Computed values

LDA predicts that Nb5Se4 (I4/m, no. 87) has an average DOS within approximately ±0.4 eV of the Fermi level of 0.566 states/eV per atom.
HSE06 predicts that Pb incorporated on the In sublattice (Pb(In)) (next to 6 Pd) in Y2PtPd3In2 (P3m1, no. 156) (substitution level 1/8) (remark: doubtful: it includes the strain energy of another functional's geometry) has a substitutional energy of 0.48 eV.
rMS-RPBEl predicts that a (001) film of InSe (about 9 Å thick, with Al for the outermost In) has an average DOS within approximately ±0.2 eV of the Fermi level of 0.441 states/eV per atom.
MVS gives a 2D sheet of ordered Hf0.75Ti0.25SSe (Cm, no. 8) (layer count 2) a hole effective mass m_h* harmonically averaged over directions of 0.214 m0.
PBEsol predicts that a (11-20)-oriented BaMgAu2 surface (R-3m, no. 166) (thickness t = 14.1 Å) has a surface formation energy of 0.75 J m⁻².
r2SCAN predicts that a film, in (100) orientation, of LuFe4Ge2 (approximately 10 Å thick, with Si on the outermost Ge sites) has a magnetic moment per atom of 1.18 μ_B/atom.
HSE06 predicts that Sb incorporated on the Po sublattice (Sb(Po)) in FrLiZnPo2 (I-4m2, no. 119) (substitution level 1/10) has a computed widest band gap in the vicinity of the Fermi level of 0.706 eV, a computed energy gap between occupied and unoccupied states of 0.706 eV, a net spin magnetisation per cell of 1 μ_B and a maximum spin magnetic moment on a single atom of 0.334 μ_B.
PBEsol gives the (101) surface of BaCaPb (P4/nmm) (4.4 Å film) an E_vac − E_VBM of 2.45 eV.
BEEF-vdW gives Lu substituting for Sc in ScCuGa2 (P4/mmm) (1 in 8) an average DOS within approximately ±0.4 eV of the Fermi level of 0.509 states/eV per atom.
HSE06 predicts that the (100) surface of SrGaAlSe4 (P4/nbm) (3.8 Å film) has an average nearest-neighbor distance ⟨d_NN⟩ of 2.518 Å, a geometric slab thickness excluding atomic radii of 2.425 Å and a minimum distance between any two atoms of 2.403 Å.
r²SCAN+D4 predicts that a neutral H interstitial in Cd6HgTe7 (P1) (28-atom cell, from the pure elements) has a formation energy E_f of 1.69 eV.
PBEsol gives the (010) surface plane of iron(II) niobate (FeNb2O6) (C2/m, no. 12) (thickness t = 3.7 Å) an E_vac − E_VBM of 4.38 eV.
r2SCAN gives a (110)-oriented Hf5CuZn4 surface (P4/mmm, no. 123) (thickness t = 9.2 Å) a WF of 4.30 eV.
HSE06 predicts that In substituting for Si in orthorhombic BeSiN2 (Pna21) (1 in 8) has a computed widest band gap in the vicinity of the Fermi level of 5.582 eV, a computed energy gap between occupied and unoccupied states of 0.310 eV, a net spin magnetisation per cell of 1 μ_B and a maximum spin magnetic moment on a single atom of 0.329 μ_B.
PBEsol gives LaZn5Ga2 (Immm, no. 71) a cell volume per atom of 17.4 Å³/atom.
HSE06 gives ZnSnPSb (Cc, no. 9) a computed energy band gap of 0.87 eV.